Calculated properties

PBE+D3(BJ) gives neutral lead on the cadmium site (PbCd) in Na₂CdPb in #216 (relative to the pure elements, supercell of 32 atoms) (remark: doubtful: it includes the strain energy of another functional's geometry) a defect formation energy of 0.4 eV.
In the lab, LiCl (Fm-3m) shows a static permittivity of 11 (single crystal, 293 K, at 1 MHz). DFT-r2SCAN predicts that rocksalt LiCl in #225 has a static εr of 13.
Experimentally, bulk GeSe2 (P21/c) has a band gap of 2.5 eV (crystalline). DFT-HSE06 gives GeSe₂(110) in #122 (15.0-Å-thick slab) a theoretical lowest direct band-gap energy E_dir of 2.346 eV.
DFT-r2SCAN gives YInV₂O₈ in #82 an a of 4.974 Å and a lattice parameter c of 11.07 Å.